Computed values

orthorhombic Mn2TeO6 (P2_12_12) by r²SCAN+U -> maximum local moment m_max 3.54 Bohr magnetons, saturation magnetisation μ_0M_s 0.95 T, energy gain of the FM state over the most stable alternative spin configuration 17 meV per magnetic atom
monoclinic V2OCl6 (C2/m), double counting: following, kelvin: 600 by PBEsol+DMFT at 600 K -> relative spectral weight of the magnetic ions at the poorer edge of that gap 81 %
Tl2SiO3 (C2/m) by r²SCAN+rVV10 -> ρ_calc 7.63 g/cm3, decomposition energy (negative if stable) 114 meV/atom, cohesive energy per atom 4.85 eV per atom
orthorhombic K2CoH7 (Imm2) by PBEsol -> mean atomic volume 12.9 Å3/atom
hexagonal TaOsBe (P-62m) by r²SCAN -> mean atomic volume 13.0 Å3/atom
HfTiSi (I4/mmm) by PBE -> magnetic moment 0.02 Bohr magnetons per atom
Na4CuF5 (R-3m) by r²SCAN+rVV10 -> magnetic moment 0.00 Bohr magnetons per atom
tetragonal Rb2TiMoN4 (I-4) by PBE -> ρ_calc 4.05 g/cm3, decomposition energy (negative if stable) -56 meV/atom, cohesive energy per atom 5.01 eV per atom
orthorhombic Mn6OF11 (Amm2) by r²SCAN+U -> mean atomic volume 12.8 Å3/atom
hexagonal MnS3 (P6_3/mcm) by PBE -> mean atomic volume 18.2 Å3/atom
TiSiAs (P4/nmm) by r²SCAN+rVV10 -> mean atomic volume 15.6 Å3/atom
tetragonal Li2CoO2 (I-4m2) by r²SCAN+rVV10 -> ρ_calc 3.64 g/cm3, decomposition energy (negative if stable) 255 meV/atom, cohesive energy per atom 4.29 eV per atom